First-principles data

rMS-RPBEl gives Mn on the Ag site in silver indium diselenide (AgInSe2) (#166) (1 in 7) a mean density of states in a window of roughly ±0.4 eV centred on E_F of 0.215 states/eV per atom, a spin polarization around the Fermi energy of 12.69 %, a net spin magnetisation per cell of 4.955 μ_B and a maximum atom-resolved spin moment of 4.324 μ_B.
r2SCAN meta-GGA gives Se substituting for N (site 3 of 7) in Sc4Al3N7 (R3m) (4.76% Se) a lattice constant a of 3.085 angstrom, a lattice parameter c of 52.95 angstrom, a ⟨d_NN⟩ (dopant site, 6-fold coordination) of 2.437 angstrom and a change in cell volume per atom of 3.503 %.
TASK predicts that neutral interstitial H in Fr3As (#194) (24-atom cell) (remark: doubtful) has a mean density of states in a window of roughly ±0.4 eV centred on E_F of 1.010 states/eV per atom.
RS-DDH gives S on the O site (site 5 of 5) in YDS (Y2Si2O7) (#11) (1 in 28) a theoretical largest gap near E_F of 7.647 eV and a theoretical occupied-unoccupied gap of 7.647 eV.
r2SCAN meta-GGA gives La3Al4 (Immm) a Θ_D (elastic) of 272.9 K.
optPBE-vdW predicts that the (11-20) surface of Hf4AuC2P (#187) (8.3 Å film) has a theoretical energy gap of 0.00 eV.
DFT (PBEsol) predicts that the (100) surface of Nb2CN (Imm2) (6.0 Å film) has a mean density of states in a window of roughly ±0.2 eV centred on E_F of 0.684 states/eV per atom.
revM11 gives Li2MoOF5 (Cm) a theoretical occupied-unoccupied gap of 9.831 eV and a maximum atom-resolved spin moment of 0.946 μ_B.
DFT-LDA gives the (110) surface of LaOH (#216) (7.9 Å film) a theoretical direct band gap of 3.170 eV.
r2SCAN meta-GGA gives Au substituting for Sc in ScTe (P63/mmc) (1 in 16) a lattice constant a of 4.158 angstrom, a lattice parameter c of 13.73 angstrom, a ⟨d_NN⟩ (dopant site, 6-fold coordination) of 2.963 angstrom and a change in cell volume per atom of 1.166 %.
PBEsol+D3(BJ) predicts that the (010) surface of barium zincate (BaZnO2) (#33) (3.7 Å film) has an IP of 3.06 eV.
r²SCAN+D3(BJ) gives the (100) surface of Rb2PdH4 (#136) (5.8 Å film) a theoretical energy gap of 3.39 eV.
DFT (PBEsol) predicts that the (001) surface of Co2PdNi6 (C2/m) (21.3 Å film) has an E_surf of 2.92 J/m2.
r2SCAN meta-GGA gives Ba on the Y site in perovskite YVO3 (#62) (25% Ba) a lattice constant a of 5.515 angstrom, a lattice parameter b of 7.749 angstrom, a lattice parameter c of 5.396 angstrom, a ⟨d_NN⟩ (dopant site, 8-fold coordination) of 2.698 angstrom and a change in cell volume per atom of 2.685 %.
HSE06 hybrid DFT predicts that CaW2B6 (Immm) has a mean density of states in a window of roughly ±0.4 eV centred on E_F of 0.226 states/eV per atom.
MACE-MPA-0 (machine-learned potential) predicts that CaNbO4 (#2) has a mean atomic volume of 14.6 Å^3/atom.